a-InGaZnO4 at a low density of 4.75 g/cm³, O atom (bonded to 2 In and 1 Zn; 1.74 Å from the defect) at interstitial H (charge +1; as a hydroxyl; nearest metals Zn at 2.5 Å, In at 2.6 Å, Zn at 2.6 Å, In at 2.8 Å and In at 3.0 Å) by HSE06 on r²SCAN geometries (remark: such values missed their lab check; a learned potential made the glass) → ¹⁷O quadrupole coupling constant (C_Q) -2.03 MHz